| crystal | symmetry | case | method | remark | result |
|---|---|---|---|---|---|
| ScNbGa2 | P4/mmm | - | PBE+D2 | - | density of states within about 0.2 eV of the Fermi energy 0.677 states/eV per atom; Fermi-surface average of v_F 2.900 10⁵ m/s |
| SiC | P-6m2 | - | revPBE | - | density of states within about 0.2 eV of the Fermi energy 0.285 states/eV per atom; Fermi-surface average of v_F 10.84 10⁵ m/s |
| MoP | #187 | -1.5% (0001) biaxial strain | LDA | - | density of states within about 0.2 eV of the Fermi energy 0.350 states/eV per atom; Fermi-surface average of v_F 6.792 10⁵ m/s; strain energy per atom 8.384 meV atom⁻¹; mean in-plane stress σ_∥ (positive = tensile) -6.356 GPa |
| WMoN2 | #164 | +1% (10-10) biaxial strain | PBEsol | - | density of states within about 0.2 eV of the Fermi energy 0.446 states/eV per atom; Fermi-surface average of v_F 7.303 10⁵ m/s; strain energy per atom 4.630 meV atom⁻¹; mean in-plane stress σ_∥ (positive = tensile) 7.670 GPa |
| PtCu4 | #166 | +0.5% (0001) biaxial strain | r²SCAN | - | density of states within about 0.2 eV of the Fermi energy 0.325 states/eV per atom; strain energy per atom 0.661 meV atom⁻¹; mean in-plane stress σ_∥ (positive = tensile) 1.797 GPa |
| GdLaAg4Sn4 | #99 | - | PBEsol | doubtful | density of states within about 0.2 eV of the Fermi energy 0.562 states/eV per atom; electron spin polarization in an energy window around E_F -32.00 % |
| W7Nb | #115 | - | LAK | doubtful | density of states within about 0.2 eV of the Fermi energy 0.458 states/eV per atom |
| VAlO3 | #161 | moments aligned ferromagnetically | PBEsol | - | density of states within about 0.2 eV of the Fermi energy 0.739 states/eV per atom; electron spin polarization in an energy window around E_F 100 %; largest single-site spin moment (m_max) 1.675 μ_B |
| Li2AgAl | F-43m | - | AM05 | - | density of states within about 0.2 eV of the Fermi energy 0.326 states/eV per atom; Fermi-surface average of v_F 9.921 10⁵ m/s |
| Mn2CoAuSb2 | #160 | - | PBE | - | density of states within about 0.2 eV of the Fermi energy 0.321 states/eV per atom; electron spin polarization in an energy window around E_F 78.48 %; largest single-site spin moment (m_max) 3.730 μ_B |
| Hf4CrN5 | I4/m | - | PBEsol | - | density of states within about 0.2 eV of the Fermi energy 0.369 states/eV per atom; electron spin polarization in an energy window around E_F 11.67 %; largest single-site spin moment (m_max) 1.990 μ_B |
| Ni6InAs | #123 | -1.2% (100) biaxial strain | PBE | doubtful | density of states within about 0.2 eV of the Fermi energy 0.619 states/eV per atom |
| CaSi2 | #164 | using the BaSi2 cell parameters | r²SCAN | - | density of states within about 0.2 eV of the Fermi energy 0.149 states/eV per atom |
| AgTiCo6C2 | #123 | - | PBE | - | density of states within about 0.2 eV of the Fermi energy 0.765 states/eV per atom; electron spin polarization in an energy window around E_F -54.85 %; largest single-site spin moment (m_max) 0.985 μ_B |
| BaHfGe2Cl | #9 | -1.2% [100] uniaxial strain | r²SCAN | - | density of states within about 0.2 eV of the Fermi energy 0.363 states/eV per atom; strain energy per atom 0.857 meV atom⁻¹; tension-positive uniaxial stress -0.704 GPa |
| WTi3Si4 | #25 | -0.5% (010) biaxial strain | PBEsol | - | density of states within about 0.2 eV of the Fermi energy 0.476 states/eV per atom; strain energy per atom 0.539 meV atom⁻¹; mean in-plane stress σ_∥ (positive = tensile) -1.257 GPa |
| CaZrSb2 | #166 | - | TPSS | - | density of states within about 0.2 eV of the Fermi energy 0.242 states/eV per atom; Fermi-surface average of v_F 6.038 10⁵ m/s |
| V2MoRu | #225 | under an applied pressure of 1.5 GPa | r²SCAN | - | density of states within about 0.2 eV of the Fermi energy 0.426 states/eV per atom |
| CoNi3Ge4 | #6 | -1% [001] uniaxial strain | PBEsol | - | density of states within about 0.2 eV of the Fermi energy 0.334 states/eV per atom; strain energy per atom 0.543 meV atom⁻¹; tension-positive uniaxial stress -1.292 GPa |
| TaSSe | #187 | - | LDA | - | density of states within about 0.2 eV of the Fermi energy 0.795 states/eV per atom |
| HfTi3Si2Ge2 | Pm | +2% uniaxial strain along [100], other dimensions held | PBEsol | - | density of states within about 0.2 eV of the Fermi energy 0.295 states/eV per atom; strain energy per atom 4.832 meV atom⁻¹; tension-positive uniaxial stress 5.472 GPa |
| Ti4Ga3Al | #47 | - | PBEsol | - | density of states within about 0.2 eV of the Fermi energy 0.764 states/eV per atom |
| ZrSnSe2Te2 | #187 | under an applied pressure of 3 GPa | MS2 | - | density of states within about 0.2 eV of the Fermi energy 0.379 states/eV per atom |
| RuCuZn4 | P6/mmm | - | PBEsol | - | density of states within about 0.2 eV of the Fermi energy 0.428 states/eV per atom |
| Hf5CN4 | #166 | -1% [0001] uniaxial strain | PBEsol | - | density of states within about 0.2 eV of the Fermi energy 0.274 states/eV per atom; strain energy per atom 1.406 meV atom⁻¹; tension-positive uniaxial stress -3.825 GPa |
| FeSb | #194 | - | r²SCAN | - | density of states within about 0.2 eV of the Fermi energy 1.256 states/eV per atom; Fermi-surface average of v_F 2.487 10⁵ m/s; electron spin polarization in an energy window around E_F -63.77 %; largest single-site spin moment (m_max) 2.514 μ_B |
| C11b TaNi2 | - | under an applied pressure of 15 GPa | WC | - | density of states within about 0.2 eV of the Fermi energy 0.437 states/eV per atom; Fermi-surface average of v_F 4.230 10⁵ m/s |
| MoIr | #187 | - | RPBE | - | density of states within about 0.2 eV of the Fermi energy 0.810 states/eV per atom; Fermi-surface average of v_F 5.537 10⁵ m/s; structural energy difference relative to the P-3m1 form -296.5 meV atom⁻¹ |
| AlBP2 | #156 | - | rVV10 | - | density of states within about 0.2 eV of the Fermi energy 0.298 states/eV per atom |
| CuSn4 | #68 | +3% (010) biaxial strain | PBEsol | doubtful | density of states within about 0.2 eV of the Fermi energy 0.502 states/eV per atom |
| A15 Mo3Ga | - | - | PW91 | - | density of states within about 0.2 eV of the Fermi energy 0.476 states/eV per atom |
| InBSb2 | #156 | - | PBE+D3(BJ) | - | density of states within about 0.2 eV of the Fermi energy 0.243 states/eV per atom; Fermi-surface average of v_F 4.758 10⁵ m/s |